* wurtzite AlN with Lu on 8.33% of the cation sites, stress-free, one quasi-random Al44Lu4N48 cell, single domain: HSE06 (remark: not checked against measurements) piezoelectric constant e33 1.73 C/m², piezoelectric constant e31 -0.65 C/m², piezoelectric constant e15 -0.31 C/m², piezoelectric constant e31,f of a clamped film -1.28 C/m²
* the gas-phase protolysis B(CH3)3 + HCl → BCl(CH3)2 + CH4: PBE0-D3(BJ)//ωB97X-D3(BJ) reaction enthalpy at 298 K -97.8 kJ/mol
* non-crystalline InGaZnO4, Zn atom (neighbours O at 1.92, 1.99, 2.05 and 2.06 Å; nearest metal Ga at 2.76 Å; 2.27 Å from the defect) at interstitial H (charge +1; as a hydroxyl; nearest metals Zn at 2.3 Å, Zn at 2.3 Å, Zn at 2.5 Å, In at 2.6 Å and Ga at 2.9 Å): LAK on r2SCAN geometries (remark: such values missed their lab check; a learned potential made the glass) quadrupole coupling C_Q of ⁶⁷Zn 22.4 MHz, field-gradient asymmetry η 0.54
* α-cristobalite SiO2(101) with 4.9 single silanols per nm², reaction O-SiMe3* + ZrCl4 → O-ZrCl3* + SiMe3Cl (inhibitor's displacement; following O-H* + SiMe3(NMe2) → O-SiMe3* + HNMe2; the grafted Si is bonded to one O of the surface), 1.63 nm² cell: transition-state theory on HSE06-D3(BJ)//r2SCAN+rVV10 (remark: not checked against measurements; a higher saddle may lie on the way) log10 of the rate constant of crossing the barrier in s⁻¹ (from the adsorbed state, 400 °C) -3.3
* transition state 2 for aqueous-phase rupture of the Zr–O bond by HF plus H3O⁺ in a Zr(OH)3-OZr(OH)3 cluster representing ZrO2, 3 further explicit waters, etchant at 1 mol/L, its parts already together, a path on which the metal first binds the new group; at this point: Zr-O breaks: ωB97M-V/SMD//B3LYP-D4 Zr-O Wiberg bond order (bond to the leaving group) 0.05, intrinsic atomic orbital charge on the central Zr 1.85 e, intrinsic atomic orbital charge on the leaving O -0.81 e
* β-Ga2O3 (space group C2/m), vacancy on O's site, threefold (two octahedral Ga neighbors) O site, charge +2, no free-carrier scattering, 1e20 defects/cm³, averaged over directions: PBEsol (partly with r2SCAN force constants) + T-matrix and Boltzmann transport (remark: the same calculation in r2SCAN missed its lab check on dopants that give free carriers; the defect's scattering is probably a little low; probably a little high, from the phonon mesh; a lower structure may have been missed; this charge state may not be the stable one) reduction of the lattice thermal conductivity at 300 K 30 %, added thermal resistivity at 300 K 25 m K/kW
* fragmentation of a C6 chain adsorbed on Al/Co-terminated CoAl(110) into surface-bound CCCC and C2, chain-C6: a chain of bare carbon atoms: harmonic transition-state theory on optB88-vdW//rev-vdW-DF2 (remark: the same calculation in rev-vdW-DF2 missed its lab check on barriers; the program warned about an electronic state; the barrier may be too low, as DFT didn't follow the whole path) log10 of the backward rate constant in s⁻¹ (300 °C, per site at unit coverages) 0.5
* equilibrium [InCl3(H2O)3](aq) + Cl⁻(aq) ⇌ [InCl4(H2O)2]⁻(aq) + H2O: PBE0-D3(BJ)/SMD//B3LYP-D4 with no outer waters (remark: the same calculation in ωB97M-V/SMD missed its lab check; the method's mean absolute error on like measurements is 8.8 log units) log10 of the binding constant at 25 °C 8.5
* Σ21 (111) twist grain boundary in fcc Au: r2SCAN (remark: this method missed its lab check) grain boundary energy 0.155 J/m², excess volume per area 0.19 Å
* reaction HfF4(OH2)(g) + e⁻ → HfF4⁻(g) + H2O⁺(g) + e⁻: PBE0-D3(BJ)//ωB97X-D3(BJ) (remark: not checked against measurements) thermochemical threshold energy at 0 K 12.68 eV
* amorphous gallium zinc oxide with an atomic Ga:Zn ratio of 1:1, O atom (bonded to 4 Zn; 3.24 Å from the defect) at an O vacancy holding two H (charge 0; as two H on metals; the missing O was bonded to 2 Ga and 1 Zn; nearest metals Ga at 1.8 Å, Zn at 1.9 Å, Ga at 2.2 Å, Zn at 3.2 Å and Ga at 3.2 Å): LAK on r2SCAN geometries (remark: such values missed their lab check; a learned potential made the glass) quadrupole coupling C_Q of ¹⁷O 2.86 MHz
* amorphous indium gallium oxide with an atomic In:Ga ratio of 1:1, O atom (neighbours Ga at 1.83 Å (which has 4 O), Ga at 1.86 Å (4 O), Ga at 1.96 Å (5 O)), pristine, quenched model 3, 1 eV broadening, energies calibrated against the measured ZnO peak: r2SCAN with half a core hole (remark: such values missed their lab check; a learned potential made the glass) onset of the O K-edge absorption (where the cross-section reaches 0.25 Mb) 533.46 eV, centroid of the O K-edge absorption (over 528 to 548 eV) 539.21 eV, peak energy of the O K-edge absorption (1st of 3 peaks) 538.2 eV, peak energy of the O K-edge absorption (2nd of 3 peaks) 542.9 eV, peak energy of the O K-edge absorption (3rd of 3 peaks) 547.1 eV
* anatase TiO2 (space group I41/amd), vanadium (V, which isn't a vacancy) on Ti's site, in its lowest form at each charge: DD-r2SCAN (remark: the supercell may bias an open shell's anisotropy; not checked against measurements) slope of the formation energy with tensile biaxial strain in the (001) plane (charge -1, Fermi level at the valence band top) -97 meV/%, slope of the formation energy with tensile strain under uniaxial stress along [100] (charge -1, Fermi level at the valence band top, minimum over orientations) -60 meV/%, slope of the formation energy with tensile strain under uniaxial stress along [100] (charge -1, Fermi level at the valence band top, maximum over orientations) -18 meV/%
* gaseous HSCH2CH2SH, name: 1,2-ethanedithiol: r2SCAN-D4//ωB97X-D3(BJ) adiabatic ionization energy 8.26 eV
* bare (0001) surface of β-Si3N4, etch step CH2F2(g) → CH2F (on 1 N) + F (on 1 Si) (CH2F2 breaking its C-F bond), simulation box with 1.50 nm² in-plane area: r2SCAN+rVV10 (remark: the surface is metastable, as it has a lower form) zero-point correction to the activation barrier (from the adsorbed state) -0.10 eV, zero-point correction to the transition-state energy (relative to the separated reactants) -0.06 eV, zero-point correction to the adsorption energy before reaction 0.04 eV, zero-point correction to the reaction energy (from the separated reactants to the product) 0.05 eV
* Mo(110)/amorphous Al2O3/Mo(110) with an excess of 6.2 O atoms nm⁻², O vacancy (3.9 Å into the amorphous Al2O3 from the electrode's outer plane; nearest its centre are O at 1.7 Å, Al at 2.1 Å and Al at 2.1 Å) in a stack: PBEsol on r2SCAN geometries (remark: atoms' shifts narrowly missed their lab check; one small model of the interface; the stack has a lower, rebuilt form; includes a wider rearrangement of the stack) initial-state O 1s binding-energy shift caused by the defect (one atom 1.7 Å from the defect's centre) 0.78 eV, initial-state Al 2p binding-energy shift caused by the defect (one atom 2.1 Å from the defect's centre, the lower in value of 2 sorts there) 0.45 eV, initial-state Al 2p binding-energy shift caused by the defect (one atom 2.1 Å from the defect's centre, the higher in value of 2 sorts there) 0.62 eV, initial-state O 1s binding-energy shift caused by the defect (one atom 2.4 Å from the defect's centre) 0.88 eV, initial-state Al 2p binding-energy shift caused by the defect (one atom 2.5 Å from the defect's centre) 0.39 eV, initial-state O 1s binding-energy shift caused by the defect (one atom 2.8 Å from the defect's centre, the 4th highest in value of 4 sorts there) 0.08 eV
* self-trapped holes (a peroxide at charge +2) in amorphous In-Ga-Zn oxide (In:Ga:Zn = 1:1:4), on atoms within a few Å of an O site at the top of the valence band, originally bonded to Zn at 1.93 Å, Zn at 1.98 Å, Zn at 2.00 Å, Zn at 2.04 Å, Fermi level at the conduction band minimum, against the perfect film: HISS (remark: a learned potential made the glass; not checked against measurements, and a related check on crystals missed; one site in one model) formation energy (charge +2) 4.52 eV
* polar Pca2_1 HfO2(111) slab between the (0001) faces of two ruthenium electrodes shorted together, 6 cation planes thick, hcp Ru strained to fit the film, abrupt single-domain model, polarization counted from cubic fluorite, polarized from bottom to top, with one O vacancy in the outermost layer at the bottom interface, one per 45 Å², neutral cell, planes counted from the interface that the polarization points away from: r2SCAN+rVV10 (remark: not checked against measurements) defect-induced band shift relative to the Fermi level in cation plane 1 -0.04 eV, defect-induced band shift relative to the Fermi level in cation plane 2 -0.14 eV, defect-induced band shift relative to the Fermi level in cation plane 3 -0.10 eV, defect-induced band shift relative to the Fermi level in cation plane 4 -0.07 eV, defect-induced band shift relative to the Fermi level in cation plane 5 -0.03 eV, defect-induced band shift relative to the Fermi level in cation plane 6 -0.01 eV
* Ga-doped SiGe (F-43m, 6.25% of Si sites substituted, 1.5×10²¹ cm⁻³), neutral dopants arranged periodically in an ordered alloy, fixed undoped r2SCAN cell, without spin-orbit interaction: HSE06 on r2SCAN geometries (remark: this method missed its lab check) optical effective mass (undoped host with as many holes in rigid bands) 0.349 m_e, unscreened plasma energy (undoped host with as many holes in rigid bands) 2.41 eV
* Pt2Si (space group I4/mmm), random vacancies on the Pt sublattice, 9% of Pt sites, equivalent to 6.1 per 100 total lattice sites: r2SCAN on PBEsol geometries (remark: even the perfect host changes shape in PBEsol, so it may not keep this structure) density of states at the Fermi level 0.28 states/(eV atom)
* ZrF4 + CH3OH → Zr(CH3O)F3 + HF (gas-phase protonolysis): ωB97M-V//ωB97X-D3(BJ) (remark: this method missed its lab check on transition metals' reaction enthalpies) reaction enthalpy at 298 K 29.2 kJ/mol, Gibbs energy of reaction at 100 °C and 1 bar 30.5 kJ/mol, Gibbs energy of reaction at 200 °C and 1 bar 31.6 kJ/mol, Gibbs energy of reaction at 300 °C and 1 bar 32.7 kJ/mol, Gibbs energy of reaction at 400 °C and 1 bar 33.9 kJ/mol
* HfO2(-111) (monoclinic, hydroxylated, terminal OH 2.3/nm², bridging OH 2.3/nm²), band of the torsion of OH bonded to Hf (mixed with the Hf-O stretch of OH bonded to Hf; 4 modes per cell) at the reacting site before the step O-H* + HfI4 → O-HfI3* + HI, computational cell 1.3 nm² in area: PBEsol (remark: not checked against measurements; less sure, as it couples to atoms that were held; rough, from few k-points) infrared intensity (per cell, summed over both in-plane directions) 320 km/mol
* Zn22Zr (space group Fd-3m): r2SCAN+rVV10//rev-vdW-DF2 (remark: not checked against measurements) energy of formation -0.1 eV/atom
* Ta (space group Im-3m), P_Ta at the 1/2⟨111⟩ screw dislocation, dislocation with b = 1/2⟨111⟩ lying along ⟨111⟩, defect–image distance 8.5 Å along the line: PBEsol (remark: the same calculation in r2SCAN missed its lab check) binding energy to the dislocation (positive if they attract) 0.87 eV